DFT results

Calculations on a self-standing TiO$_{2}$(100) film of 6 cationic layers derived from the bulk brookite structure (indexed on a 9.2 × 5.4 × 5.1 Å cell, with 1 × (O replaced by NH) on each face per 28 Å² cell) with r²SCAN+rVV10 (remark: not checked against measurements) yield a diagonal component of the surface stress tensor along the 5.12 Å cell edge (tension positive) of -4.73 N/m, a surface stress ⊥ 5.12 Å cell edge (+ tensile, − compressive) of -1.23 N/m and an absolute off-diagonal component of the surface stress tensor, with one axis along the 5.12 Å cell edge of 0.06 N/m.
With r²SCAN+rVV10, we obtain for the 6-cation-layer α-Al$_{2}$O$_{3}$(11$\bar{2}$0) slab (corundum, R$\bar{3}$c) in vacuum (indexed on a 4.8 × 4.8 × 13.0 Å cell, with 1 NH3 taken up on each face per 36 Å² cell) (remark: not checked against measurements) a diagonal component of the surface stress tensor along the 5.12 Å cell edge (tension positive) of 0.11 N/m, a surface stress ⊥ 5.12 Å cell edge (+ tensile, − compressive) of 3.29 N/m and an absolute off-diagonal component of the surface stress tensor, with one axis along the 5.12 Å cell edge of 1.59 N/m.